Relaxed structures from a DFT study of a free-standing 0.48 nm diameter [100] nanowire of AuAl2 (Fm-3m); 6 atoms per repeat

They can include metastable forms, forms that only their symmetry keeps from distorting, and reference structures, such as a clean host or a free molecule. Many lattices were held, and may come from another functional.

A wire (4 Al and 2 Au atoms), relaxed in PBEsol:
6
Lattice="6.0043 0 0 0 14 0 0 -7 12.1244" pbc="T F F"
Al 1.386 4.646 5.027
Al 4.621 4.639 5.016
Au 0.007 2.514 5.06
Au 3.008 4.316 6.891
Al 1.392 2.443 7.192
Al 4.627 2.442 7.187

A wire (4 Al and 2 Au atoms), relaxed in PBEsol:
6
Lattice="6.0043 0 0 0 14 0 0 -7 12.1244" pbc="T F F"
Al 1.499 4.646 4.916
Al 4.505 4.646 4.916
Au 0 2.632 5.196
Au 3.002 4.365 6.925
Al 1.499 2.355 7.21
Al 4.505 2.355 7.21

A wire (4 Al and 2 Au atoms), relaxed in r2SCAN:
6
Lattice="6.0043 0 0 0 14 0 0 -7 12.1244" pbc="T F F"
Au 0.007 2.486 5.033
Al 1.359 4.638 5.059
Al 4.65 4.632 5.051
Au 3.009 4.293 6.867
Al 1.363 2.475 7.183
Al 4.654 2.475 7.181
